Relaxed structures from a DFT study of the reaction CH3CH2OH* → CH3CH2O* + H* on Ru(0001) precovered with 4.9 C2H5 per nm²

They can include metastable forms and reference structures, such as a clean host or a free molecule. Learned potentials proposed many of the starting structures, and made any amorphous part.

A slab (C10H25Ru64), relaxed in rev-vdW-DF2 with the first 32 atoms held:
99
Lattice="10.8425 0 0 -5.4212 9.3898 0 0 0 25" pbc="T T F"
Ru 0 1.565 6
Ru 2.711 1.565 6
Ru 5.421 1.565 6
Ru 8.132 1.565 6
Ru -1.355 3.912 6
Ru 1.355 3.912 6
Ru 4.066 3.912 6
Ru 6.777 3.912 6
Ru -2.711 6.26 6
Ru 0 6.26 6
Ru 2.711 6.26 6
Ru 5.421 6.26 6
Ru -4.066 8.607 6
Ru -1.355 8.607 6
Ru 1.355 8.607 6
Ru 4.066 8.607 6
Ru 1.355 0.783 8.138
Ru 4.066 0.783 8.138
Ru 6.777 0.783 8.138
Ru 9.487 0.783 8.138
Ru 0 3.13 8.138
Ru 2.711 3.13 8.138
Ru 5.421 3.13 8.138
Ru 8.132 3.13 8.138
Ru -1.355 5.477 8.138
Ru 1.355 5.477 8.138
Ru 4.066 5.477 8.138
Ru 6.777 5.477 8.138
Ru -2.711 7.825 8.138
Ru 0 7.825 8.138
Ru 2.711 7.825 8.138
Ru 5.421 7.825 8.138
Ru 0.023 1.551 10.248
Ru 5.431 6.25 10.234
Ru -1.336 8.584 10.25
Ru 8.134 1.55 10.286
Ru 2.714 1.561 10.26
Ru 5.439 1.573 10.279
Ru -1.336 3.897 10.262
Ru 1.365 3.909 10.286
Ru 4.09 3.901 10.278
Ru 6.772 3.918 10.262
Ru -2.72 6.256 10.267
Ru 0.025 6.261 10.264
Ru 2.702 6.264 10.278
Ru -4.059 8.599 10.274
Ru 1.354 8.602 10.251
Ru 4.059 8.606 10.279
Ru 4.081 0.751 12.304
Ru 6.798 0.761 12.323
Ru 8.099 3.123 12.318
Ru 2.711 3.155 12.313
Ru -1.357 5.467 12.313
Ru 1.353 5.47 12.326
Ru 4.047 5.48 12.322
Ru -2.689 7.829 12.335
Ru 5.415 7.798 12.321
Ru 1.312 0.809 12.361
Ru 9.506 0.78 12.352
Ru 0.042 3.113 12.353
Ru 5.401 3.09 12.395
Ru 6.857 5.435 12.363
Ru -0.028 7.833 12.386
Ru 2.764 7.781 12.383
C 0.14 1.475 14.08
C 8.031 4.842 14.086
C 3.968 7.094 14.076
C -1.239 8.446 14.09
H 9.904 1.064 14.233
H -0.028 2.613 14.245
H -1.699 5.175 14.184
H 4.134 5.961 14.232
H 5.051 7.497 14.207
H -2.349 8.078 14.186
H 4.041 0.178 14.264
H 8.135 3.711 14.263
C 4.926 2.888 14.494
H 3.89 2.496 14.598
H 6.131 1.08 14.852
H 4.871 3.916 14.889
C 5.885 2.045 15.336
H -3.482 6.501 15.336
C 0.881 1.035 15.358
H 1.878 1.498 15.403
C 7.39 5.402 15.369
H -0.506 6.828 15.364
H 2.279 7.021 15.445
C 3.247 7.534 15.365
C -0.607 7.922 15.393
H 3.059 8.618 15.362
H -4.407 9.333 15.372
H 6.844 2.559 15.498
H 6.359 5.044 15.486
H 0.396 8.347 15.529
H 0.326 1.327 16.268
H 5.463 1.81 16.333
H -2.885 5.101 16.268
H 3.844 7.285 16.261
H -1.216 8.195 16.274
